First-principles data

We ran WC on ScTe (space group P6_3/mmc, No. 194) ((10-10) plane strained biaxially by +1.5%) and found that its DOS within ~0.2 eV of E_F is 0.559 states/eV per atom, its energy relative to the unstrained structure is 3.199 meV per atom and its ⟨σ_∥⟩ (tension positive) is 1.548 GPa.
We ran HSE06 on TaMo2B2 (space group P4/mbm, No. 127) ((001) plane strained biaxially by +2.4%) and found that its DOS within ~0.2 eV of E_F is 0.430 states/eV per atom, its energy relative to the unstrained structure is 26.26 meV per atom and its ⟨σ_∥⟩ (tension positive) is 14.58 GPa.
We ran PBEsol on UV2 (space group P6/mmm, No. 191) and found that its DOS within ~0.2 eV of E_F is 2.390 states/eV per atom and its ⟨v_F⟩ is 1.995 10⁵ m/s.
When Zr2VS4Se2 (space group P3m1) is calculated with r2SCAN+D3(BJ), the DOS within ~0.2 eV of E_F is 0.222 states/eV per atom, the degree of spin polarisation around E_F is 16.08 % and the largest atomic spin magnetic moment is 1.218 μB.
We ran r²SCAN on Mo8Ir (space group I4/mmm) (on the lattice of V8Ir) and found that its DOS within ~0.2 eV of E_F is 0.837 states/eV per atom.
When IrAl8 (space group I4/mmm, No. 139) is calculated with TASK, the DOS within ~0.2 eV of E_F is 0.383 states/eV per atom.
When NbSn2SSe5 (space group P3m1, No. 156) (external pressure of 1.5 GPa) is calculated with rev-vdW-DF2, the DOS within ~0.2 eV of E_F is 0.282 states/eV per atom.
We ran rev-vdW-DF2 on Ge2PbSe2Te2 (space group C2/m, No. 12) and found that its DOS within ~0.2 eV of E_F is 0.442 states/eV per atom.